formula  system  theory  remark  absolute change in vacuum-level offset upon doping [eV]
M-phase (P21/c) ZrO2 (-111) film with 6 layers of metal ions and vacuum on both sides  with 2 H2O taken up on each face, doped with 1 Al for Zr and 1 interstitial H per 44 Å² cell, dopants in the middle layers  PBEsol on r2SCAN+rVV10 geometries  not checked against measurements; sensitive to the arrangement of H  0.23
M-phase (P21/c) HfO2 (-111) film with 6 layers of metal ions and vacuum on both sides  with 2 H2O taken up on each face, doped with 1 Ti for Hf per 44 Å² cell, dopants in the middle layers  r2SCAN on r2SCAN+rVV10 geometries  not checked against measurements; sensitive to the arrangement of H  0.10